First-principles data

DFT-PBEsol run on W solute at the (101̄3)[12̄10] STGB in hcp Ru, 1.5 solute atoms per nm² (remark: the same calculation in r2SCAN missed its lab check) finished: segregation energy from its most stable site in bulk Ru (negative if bound) (most stable site) = -0.31 eV